* 2H-MoS2 (P63/mmc), W on Mo's site next to a vacancy of S, 2H polytype, at the measured lattice, charge 0: r2SCAN average net Bader charge of 2 molybdenum atoms at a distance of 2.5 Å from the defect centre 1.09 e, average net Bader charge of 3 sulfur atoms at a distance of 2.5 Å from the defect centre -0.66 e, average net Bader charge of 2 sulfur atoms at a distance of 3.3 Å from the defect centre -0.64 e, average net Bader charge of 2 sulfur atoms at a distance of 3.4 Å from the defect centre -0.63 e, average net Bader charge of 2 molybdenum atoms at a distance of 3.4 Å from the defect centre 1.23 e, average net Bader charge of 4 sulfur atoms at a distance of 4.0 Å from the defect centre -0.62 e
* bare Mo(110), surface Mo atom (bonded to H and 10 Mo; level with the adsorbate-free surface's top heavy atom; one of 2 alike) beside reacted SiH2(NEt2)2 (split into C8H21N2Si (on Mo) and H (on Mo)), coverage 0.65 per nm²: r2SCAN on r2SCAN+rVV10 geometries (remark: other products may be lower) ground-state partial charge on Mo from Bader analysis 0.10 e, Mo Bader charge (core-hole state, incl. hole charge) -0.34 e, spread of initial-state Mo 3d5/2 binding-energy shifts over like sites (maximum minus minimum) 0.14 eV
* titanium monosilicide (Pnma), molybdenum atom occupying a titanium lattice site: r2SCAN Bader charge on Mo 0.27 e, Mo magnetic moment 0 μ_B, relaxation volume -2.3 Å³, nearest Mo–Si separation 2.54 Å, nearest Mo–Ti separation 3.19 Å
* hafnium carbide (Fm-3m), molybdenum diffusion via vacancies, replacing hafnium, with a hafnium-site vacancy as its partner: r2SCAN net Bader charge of the Mo atom in the transition state 1.45 e, Mo magnetic moment at the saddle point 0 μ_B, saddle-point relaxation volume 5.6 Å³, minimum Mo-C distance at the transition state 1.92 Å